At the r2SCAN+rVV10 level, the reaction GaCl3(g) → GaCl2* + Cl* (dissociative adsorption; GaCl2 goes to the Ga atom and Cl to the N atom) at two bonded surface atoms (bare Ga and bare N) on clean GaN(11-20) (1.14 nm² cell) (remark: its electronic state is in doubt) shows a TS distance between the two Ga atoms that become bonded of 3.24 Å, a TS distance between the Cl and N atoms that become bonded of 2.06 Å, a R(Ga-Cl) in the transition-state geometry, bond broken of 3.42 Å and a lower bound on ν_imag at the transition state of 274 1/cm.